With LDA, we obtain for ScPt2Al3 in P6/mmm a V/N of 16 A^3/atom.